| formula | space group | theory | volume per atom [Å³/atom] |
|---|---|---|---|
| scandium indium gallium nitride (ScIn$_2$GaN$_4$) | C2/m | GGA-PBEsol | 11.5 |